According to PET-MAD, harmonic, on a structure that the potential relaxed and DFT didn't, Cu₄WO₅ in No. 8 has a minimum optical mode frequency at Γ from a machine-learning force field (MLFF, imaginary modes negative) of 13 cm⁻¹, a highest Γ-point phonon frequency without LO-TO splitting (machine-learning potential) of 959 cm⁻¹, a minimum phonon frequency over cell-doubling q-points with a machine-learned interatomic potential (negative values denote imaginary frequencies) of 6 cm⁻¹, a frequency of the most unstable phonon mode with a machine-learned interatomic potential (negative, or 0 if all modes are stable) of 0 cm⁻¹, a maximum phonon frequency (machine-learning potential) of 1037 cm⁻¹ and a ⟨ω_ph⟩ (ML potential) of 322 cm⁻¹.